27R-carborundum (space group R3m, #160), +3% uniaxial strain along [1-100], other dimensions held by HSE06 => minimum optical phonon frequency ω_min at the Γ point (imaginary modes negative) 101.5 cm-1
ScCuS2 (space group P3m1, #156) by PBEsol => minimum optical phonon frequency ω_min at the Γ point (imaginary modes negative) 107.4 cm-1
TaTiCN (space group Pmn21, #31) by MACE-MPA-0 (machine-learned potential) => minimum optical phonon frequency ω_min at the Γ point (imaginary modes negative) 119.1 cm-1
HgMg3STe3 (space group P3m1, #156) by PBEsol => minimum optical phonon frequency ω_min at the Γ point (imaginary modes negative) 20.94 cm-1